Simulation summary

[DFT-r2SCAN] monoclinic Ba2RuO2Se2 [C2/m], T = 300 K: frequency below which phonons contribute 50% of κL in 100 nm grains = 63 cm^-1, frequency below which phonons contribute 90% of κL in 100 nm grains = 325 cm^-1
[r2SCAN+rVV10] triclinic MnIn2Se3S [P1], T = 600 K: frequency below which phonons contribute 50% of κL in 100 nm grains = 36 cm^-1, frequency below which phonons contribute 90% of κL in 100 nm grains = 66 cm^-1
[DFT-r2SCAN] pyrite-type SnO2, T = 600 K: frequency below which phonons contribute 50% of κL in 100 nm grains = 121 cm^-1, frequency below which phonons contribute 90% of κL in 100 nm grains = 266 cm^-1
[r2SCAN+rVV10] tetragonal ZnCl2 [I-42d], T = 300 K: frequency below which phonons contribute 50% of κL in 100 nm grains = 40 cm^-1, frequency below which phonons contribute 90% of κL in 100 nm grains = 98 cm^-1
[DFT-r2SCAN] arsenopyrite-type RuSbTe [P21/c], at 300 K: frequency below which phonons contribute 50% of κL in 100 nm grains = 85 cm^-1, frequency below which phonons contribute 90% of κL in 100 nm grains = 153 cm^-1
[r2SCAN+U] rhabdophane-type CePO4, T = 300 K: frequency below which phonons contribute 50% of κL in 100 nm grains = 64 cm^-1, frequency below which phonons contribute 90% of κL in 100 nm grains = 187 cm^-1
[DFT-r2SCAN] elpasolite Cs2NaYF6 [Fm-3m], at 300 K: frequency below which phonons contribute 50% of κL in 100 nm grains = 46 cm^-1, frequency below which phonons contribute 90% of κL in 100 nm grains = 189 cm^-1
[DFT-r2SCAN] orthorhombic InS [Pnnm], T = 600 K: frequency below which phonons contribute 50% of κL in 100 nm grains = 42 cm^-1, frequency below which phonons contribute 90% of κL in 100 nm grains = 98 cm^-1
[r2SCAN+rVV10] trigonal BSeF [P3m1], T = 300 K: frequency below which phonons contribute 50% of κL in 100 nm grains = 92 cm^-1, frequency below which phonons contribute 90% of κL in 100 nm grains = 172 cm^-1
[r2SCAN+rVV10] YIn3Se4 [R-3m], at 300 K: frequency below which phonons contribute 50% of κL in 100 nm grains = 54 cm^-1, frequency below which phonons contribute 90% of κL in 100 nm grains = 166 cm^-1
[DFT-r2SCAN] Na4Ga3Si3O12Br sodalite, T = 300 K: frequency below which phonons contribute 50% of κL in 100 nm grains = 45 cm^-1, frequency below which phonons contribute 90% of κL in 100 nm grains = 134 cm^-1
[DFT-r2SCAN] TiSnO4 [I-4m2], at 600 K: frequency below which phonons contribute 50% of κL in 100 nm grains = 104 cm^-1, frequency below which phonons contribute 90% of κL in 100 nm grains = 299 cm^-1
[r2SCAN+rVV10] orthorhombic Ba2MnSe3 [Pnma], T = 600 K: frequency below which phonons contribute 50% of κL in 100 nm grains = 43 cm^-1, frequency below which phonons contribute 90% of κL in 100 nm grains = 95 cm^-1
[DFT-r2SCAN] cubic LiCa4B3N6 [Im-3m], T = 300 K: frequency below which phonons contribute 50% of κL in 100 nm grains = 126 cm^-1, frequency below which phonons contribute 90% of κL in 100 nm grains = 237 cm^-1
[r2SCAN+U] tetragonal MnGaTaO6 [P42nm], T = 600 K: frequency below which phonons contribute 50% of κL in 100 nm grains = 91 cm^-1, frequency below which phonons contribute 90% of κL in 100 nm grains = 300 cm^-1
[DFT-r2SCAN] monoclinic BiInO4 [P2/c], T = 600 K: frequency below which phonons contribute 50% of κL in 100 nm grains = 75 cm^-1, frequency below which phonons contribute 90% of κL in 100 nm grains = 242 cm^-1